a-HfO2 with a crystalline ReTa overlayer / DFT-r2SCAN (remark: a learned potential made the glass) / work function of the parted electrode: 4.610 eV / unrelaxed work of separation: 3.493 J/m²
monolayer MoS2 on Ti(10-11) / r2SCAN+rVV10 (remark: the sheet didn't stay whole) / unrelaxed work of separation: 3.551 J/m² / spacing: 1.627 Å / work function of the contact: 4.202 eV / change of vacuum level on adding the sheet: 0.825 eV
Ni3Ge on a GaN(0001) substrate / DFT-r2SCAN / interface energy: 1.87 J/m²
Nb2AlC on a 6H-SiC(000-1) substrate / r2SCAN with HSE06 band edges (remark: this method failed its lab check) / electron barrier: 0.36 eV / hole barrier: 2.55 eV
Ga0.375Al0.625As–Mg0.9375Cd0.0625S heterointerface grown on GaAs(110) / HSE06 with spin–orbit coupling (remark: this method failed a lab check: barrier for electrons) / electron barrier from the first layer into the second: -0.011 eV
a-MgO/InAs heterojunction / DFT-r2SCAN (remark: a learned potential made the glass; this method failed its lab check) / insulator density: 2.906 g/cm³ / insulator's optical permittivity: 2.899
Au(111) coating on TiO2-terminated BaTiO3(001) (cubic perovskite structure) / r2SCAN+rVV10 (remark: this method failed a lab check: a work of adhesion's change between two substrates) / work of separation: 0.82 J/m² / work of adhesion (at most twice the metal's surface energy): 0.82 J/m² / contact angle: 109 degrees
Zn0.3125Mg0.6875S0.0625Se0.9375–Cd0.0625Mg0.9375S0.8125Te0.1875 heterointerface grown on InP(001) / HSE06 with spin–orbit coupling / electron barrier from the first layer into the second: 0.240 eV / hole barrier from the first layer into the second: -0.051 eV / calculated first layer's gap: 3.008 eV / calculated second layer's gap: 3.196 eV
WGe2 on SiGe(001) / r2SCAN with HSE06 band edges / electron barrier: 0.66 eV / hole barrier: 0.37 eV
β-Ga2O3/β-Al0.5In0.25Ga1.25O3 on β-Al0.5In0.25Ga1.25O3(001) / a dielectric-dependent hybrid with spin–orbit coupling (remark: this method failed a lab check: barrier for holes) / hole barrier from the first layer into the second: -0.069 eV
In0.25Al0.75P/Ge on MgS0.9375Te0.0625(110) / HSE06 with spin–orbit coupling / hole barrier from the first layer into the second: -1.443 eV / calculated first layer's gap: 2.091 eV / calculated second layer's gap: 0.573 eV
Co(0001) coating on Pt-terminated PtCoO2(0001) (delafossite structure) / r2SCAN+rVV10 / work of separation: 5.79 J/m² / work of adhesion (at most twice the metal's surface energy): 5.10 J/m² / contact angle: 0 degrees / spacing: 2.17 Å
LaIr2 on a CdS(000-1) substrate / r2SCAN with HSE06 band edges (remark: this method failed its lab check) / electron barrier: 0.05 eV / hole barrier: 2.12 eV
Pt7Cu on a ZnTe(110) substrate / DFT-r2SCAN / interface energy: 0.53 J/m²
cubic TmAu(111) on top of tetragonal TeO2(101) / r2SCAN+rVV10 / shortest distance across: 2.09 Å / interface dipole: -0.84 eV
ZrB12 on a 4H-SiC(0001) substrate / r2SCAN with HSE06 band edges (remark: this method failed its lab check) / electron barrier: 0.63 eV / hole barrier: 2.50 eV
tetragonal Zr5Te4(100) on top of spinel MgSc2S4(110) / r2SCAN+rVV10 with HSE06 band edges (remark: this method failed a lab check: a barrier's change between two metals on one substrate) / electron barrier: 0.09 eV / hole barrier: 2.51 eV
bilayer with PtSe2 on top of BiClTe / r2SCAN+rVV10 / binding energy: 12.91 meV/Å² / spacing: 3.557 Å / interface dipole: 0.087 eV
Ia-3 La2O3(110) on P-4m2 Si3Ge(112) [diamond structure (110)] / r2SCAN+rVV10 / work of separation: 1.91 J/m² / shortest distance across: 1.70 Å / interface dipole: -3.73 eV
ZnTe0.8125S0.1875–AlSb0.4375As0.5625 heterointerface grown on InP(110) / HSE06 with spin–orbit coupling (remark: this method failed a lab check: barrier for electrons) / electron barrier from the first layer into the second: -0.145 eV
monoclinic CuAl(001) on top of palmierite-type Ba3V2O8(01-12) / r2SCAN+rVV10 / shortest distance across: 1.82 Å / interface dipole: 1.58 eV
orthorhombic Ti6Ge5(010) on top of orthorhombic perovskite GdGaO3(100) / r2SCAN+rVV10 (remark: this method failed a lab check: work of separation) / work of separation: 2.04 J/m²
Al0.0625In0.9375As–AlSb heterointerface grown on GaSb(110) / HSE06 with spin–orbit coupling / electron barrier from the first layer into the second: 1.362 eV / hole barrier from the first layer into the second: -0.262 eV / calculated first layer's gap: 0.334 eV / calculated second layer's gap: 1.433 eV
YGa2 on an AlGaN2(0001) substrate / DFT-r2SCAN / interface energy: 1.12 J/m²
tetragonal Zr3Te(101) on top of cubic Li2Se(110) / r2SCAN+rVV10 (remark: this method failed a lab check: work of separation) / work of separation: 0.90 J/m²
a-Si0.9Hf0.1O1.22N0.52/GaN heterojunction / dielectric-dependent PBE0 (remark: a learned potential made the glass) / calculated insulator gap: 6.613 eV
C2/m Al2O3(100) on Pm-3m NiAl(110) / r2SCAN+rVV10 (remark: an idealized interface; this method failed its lab check) / inverse interface capacitance with frozen ions: 0.4 m²/F / added equivalent oxide thickness with frozen ions: 0.1 Å
rhombohedral HgIn(01-12) on top of orthorhombic MgB7(001) / r2SCAN+rVV10 with HSE06 band edges (remark: this method failed a lab check: a barrier's change between two metals on one substrate) / electron barrier: 0.74 eV / hole barrier: 1.41 eV
Rh(111) coating on KMgF3(110) (cubic perovskite structure) / r2SCAN+rVV10 / spacing: 2.19 Å
Cmcm La3TaO7(110) on I-42m Ag2BaGeS4(100) / r2SCAN+rVV10 / work of separation: 0.92 J/m² / shortest distance across: 2.35 Å / interface dipole: -1.57 eV
Zr on a 3C-SiC(001) substrate / r2SCAN with HSE06 band edges (remark: this method failed its lab check) / electron barrier: 0.29 eV / hole barrier: 1.93 eV
Pd(111) coating on LaGaO3(100) (orthorhombic perovskite structure) / r2SCAN+rVV10 with HSE06 band edges / electron barrier: 2.63 eV